Calculations on FeCoPI in Pmm2 with rev-vdW-DF2 yield a calculated energy band gap of 0.00 eV.

With TM, we obtain for a (110)-oriented surface of Mg-Zr-Pd-Ag compound MgZrPdAg in F-43m, No. 216 (18.6 Å film) a calculated energy band gap of 0.00 eV.

With GW (G₀W₀@r2SCAN), we obtain for Sn3S4Se2 in R3 a calculated energy band gap of 2.18 eV.

With PBEsol, we obtain for a film, in (010) orientation, of strontium ruthenium silicide SrRuSi2 (about 8 Å thick (on the ordered crystal's own axes), with Co for the outermost Ru) a calculated energy band gap of 0.00 eV.

With BEEF-vdW, we obtain for the (110) surface of Au2AgZn in P4/mmm (10.4 Å film) a calculated energy band gap of 0.00 eV.

With HSEsol, we obtain for Mg2In2La2PtLi in P1, No. 1 a calculated energy band gap of 0.00 eV.

With HSE06, we obtain for Zn5Se2Te3(100) surface in Imm2, No. 44 (6.3 Å film) a calculated energy band gap of 2.66 eV.

With HSE06, we obtain for the Nb-Fe-Ir-Al compound NbFeIrAl in F-43m, No. 216 a calculated energy band gap of 0.00 eV.